Computed values

pristine TiN(100) against an amorphous SiO2 surface carrying 4.1 OH groups per nm², initial uptake of MoCl5 after the inhibitor butylphosphonic acid (100 Pa; a full layer wherever it stays), precursor pressure of 10 Pa
functional: transition-state theory on r2SCAN+rVV10 (no better than guessing on published processes)
remark: this method missed its lab check on sticking probabilities; first steps on ideal surfaces, not a film's selectivity; one patch of a glass that a learned potential made; the slab has a lower form; this approach missed its lab check on selectivity; uptake on SiO2 is rough; uptake on TiN(100) is rough
log10 of the uptake rate on TiN(100) over that on SiO2 (250 °C): -43.5
log10 of the uptake rate on TiN(100) over that on SiO2 (400 °C): -34.2
log10 of the uptake rate on TiN(100) over that on SiO2 (550 °C): -28.3